Simulation summary

Calculations on the reaction O-H* + Mo(NMe2)4 → O-Mo(NMe2)3* + HNMe2 (Mo(NMe2)4 = tetrakis(dimethylamido)molybdenum) at a full inhibitor layer of acetic acid (bound by AcOH + OH* → C2H3O2* + H2O; 3.4 per nm²), less one molecule per cell, on a-SiO2 with a surface OH coverage of 4.1 per nm² (1.45 nm² cell) with r2SCAN+rVV10 (remark: not checked against measurements; one patch of a glass that a learned potential made; the slab has a lower form) yield a ΔE_rxn (separated reactants → adsorbed products) of -1.46 eV and a ΔE, separated reactants → separated products of -0.49 eV.
Calculations on H_i near the Si3N4/GaN interfaces (polar faces of GaN) (2.5 Å into the amorphous Si3N4 from interface 2, the N face, (000-1), of GaN against Si3N4, bonded to 1 N at charge +1, bonded to 1 Si at charge -1, Fermi level at the VBM of GaN, against H2 molecules) with HISS (remark: one site in one model; the H stays a proton, with its electrons on the stack's own atoms; not checked against measurements) yield a ΔEf, charge state 0 of 0.26 eV.
With DD-r2SCAN, we obtain for the N_i defect in beta-Si3N4 (net spin 0 μB at charge +1 and 1 μB at charge 0) (remark: such values missed their lab check) a free-to-bound emission linewidth at 0 K (electron capture in charge state +1) of 0.77 eV.
With CCSD(T) with measured sublimation enthalpies, we obtain for the reaction Ru(PhEt)(chd)(g) + 28 H2O(g) → Ru(s) + 14 CO2(g) + 37 H2(g) (PhEt: ethylbenzene, chd: 1,3-cyclohexadiene) a change in enthalpy on reaction, ΔH, at 298 K of 11.97 eV.